Compound & Symmetry & System & Theory & Remark & Average DOS within approximately ±0.4 eV of the Fermi level [states/eV per atom] \\
\hline
SnGe3 & P3m1 & neutral Ge vacancy (site 2 of 9), 36-atom cell & DFT (PBEsol) & - & 0.237 \\
NbMoSe₄ & P-6m2 & In replacing Mo, 1/4 substitution & DFT-LDA & - & 0.690 \\
AgCuAl & P3m1 & - & optB88-vdW & doubtful: the k-mesh, or the interpolation on it, may be too coarse & 0.299 \\
YCo2Ge2 & I4/mmm & neutral Co-on-Ge antisite, 25-atom cell & DFT-LDA & doubtful: the average over energy may be far from the value at the Fermi level itself, and can even change the other way & 0.801 \\
Al2AsN & Cm & Sn substituting for Al (site 3 of 4), 1 in 16 & DFT (r2SCAN) & - & 0.095 \\
ThAu & Cmcm & Zr replacing Th, 1/12 substitution & DFT (PBEsol) & - & 0.985 \\
Hf₂TaW₂C₅ & C2/m & - & DFT (PBEsol) & - & 0.294 \\
MgSc₂Ga₂ & P4/mbm & Cd replacing Ga, Cd doping level: 25% & PW91 & - & 0.762 \\
Si₄Ge₃C & P-43m & P replacing Ge, 1/12 substitution & DFT (PBEsol) & - & 0.141 \\
Nb₂O₃Se & P3m1 & - & optB86b-vdW & - & 0.696 \\
Cr & Im-3m & neutral H interstitial, 32-atom cell & rev-vdW-DF2 & - & 0.828 \\
ordered Ta₀.₅Nb₀.₅C & P-6m2 & - & r²SCAN+rVV10 & - & 0.392 \\